Simulation summary

Calculations on Ti3Ir3SiGe2 in P-62m with PBEsol (remark: doubtful: the cell and its end members may not have kept one structure) yield an energy relative to the composition-weighted average of TiIrGe and TiIrSi in their P-62m forms of -25.80 meV atom⁻¹.